DFT results

compound; space group; case; theory; result
monoclinic HfO2; P21/c; interstitial W, charge +3, spin 1/2, about C1 symmetry, nucleus: O with 1 W at 2.05 Å and 3 Hf at 2.17 to 2.19 Å, 2.05 Å from the atom with the most spin; r²SCAN on HSE06 geometries; net spin on the atom (in its Voronoi cell) 0.060 electrons
zinc-blende GeSi; -; B_Ge–Va_Si complex, an ordered alloy, charge 0, spin 1/2, about Cs symmetry, nucleus: Si with 4 Ge at 2.40 to 2.41 Å, 2.4 Å from the atom with the most spin, mean of 2 alike; DFT-HSE06; "net spin on the atom (in its Voronoi cell) 0.044 electrons; net s spin on the atom (in its PAW sphere) 0.001 electrons; net p spin on the atom (in its PAW sphere) 0.009 electrons; net d spin on the atom (in its PAW sphere) 0.004 electrons"
diamond cubic silicon; Fd-3m, no. 227; Ga_Si–In_Si complex, charge -1, spin 1/2, about C3v symmetry, nucleus: Si with 4 Si at 2.34 to 2.36 Å, 6.19 Å from the atom with the most spin, mean of 3 alike; DFT-HSE06; "net spin on the atom (in its Voronoi cell) 0.024 electrons; net s spin on the atom (in its PAW sphere) 0.002 electrons; net p spin on the atom (in its PAW sphere) 0.008 electrons; net d spin on the atom (in its PAW sphere) 0.001 electrons"
4H-silicon carbide; -; C_i–O_i complex, 4H polytype, charge +1, spin 1/2, about Cs symmetry, nucleus: Si with 4 C at 1.86 to 1.88 Å, 2.76 Å from the atom with the most spin, mean of 2 alike; DFT-HSE06; "net spin on the atom (in its Voronoi cell) 0.037 electrons; net s spin on the atom (in its PAW sphere) 0.010 electrons; net p spin on the atom (in its PAW sphere) 0.018 electrons; net d spin on the atom (in its PAW sphere) 0.003 electrons"